Q: What does DFT (PBEsol) give for diffusion of the interstitial F along the coincidence interface of Si-terminated NiSi2(111) with Ti-terminated TiN(111) (coincidence-site match of 7:12 surface cells, θ = 10.9°, TiN strain -2.8%, -2.8%) (remark: the same calculation in r2SCAN missed its lab check; an idealized interface)?
A: The ΔEm ([-101]) is 1.75 eV, the ΔEm ([1-21]) is 1.75 eV, the lowest-direction migration energy relative to bulk is 0.59 eV and the migration barrier in the easiest direction minus the bulk's, plus the segregation energy is -1.50 eV.

Task: estimate the r²SCAN ΔSCF on r²SCAN+rVV10 geometries result for a surface Zn atom (bonded to 2 O, and to 2 Cl of the adsorbate; 1.3 Å above the adsorbate-free surface's top heavy atom) beside the adsorbed product of the step TiCl3* → TiCl2* + Cl* (earlier: TiCl4 dissociates at its bond to Cl) on unfunctionalized (10-10) face of ZnO in the wurtzite structure (adsorbate coverage of 0.75 per nm²) (remark: its lab check passed, but had no case like this; the product may have lower forms).
Answer: Zn 2p3/2 CLS relative to the substrate component 1.72 eV, initial-state contribution to the Zn 2p3/2 core-level shift relative to the substrate peak 1.58 eV and final-state contribution to the Zn 2p3/2 core-level shift relative to the substrate peak 0.14 eV

Q: What does HSE06 hybrid DFT give for the Pt_As defect in monoclinic As2Se3 (Wyckoff position 4e, coordinated by 3 Se at 2.42 Å on average)?
A: The Pt–Se nearest-neighbour bond length for charge -2 is 2.39 Å, the Pt dopant offset from the lattice site at q = -2 is 1.86 Å, the Pt–Se nearest-neighbour bond length for charge -3 is 2.39 Å and the Pt dopant offset from the lattice site at q = -3 is 1.21 Å.

Q: What does HSE06-D3(BJ) on r²SCAN+rVV10 geometries give for a parallel bilayer of CdI2-type ZnBr2 on SnSe2 sliding from AbC AbC to AbC BcA stacking (bottom-up stacking notation, uppercase anions, strained into a commensurate 1×1 cell) (remark: not checked against measurements)?
A: The change in the electrostatic potential step (top vacuum minus bottom vacuum) is -9.6 mV and the switchable 2D polarization (half the absolute change in out-of-plane dipole moment per unit area) is 0.042 pC/m.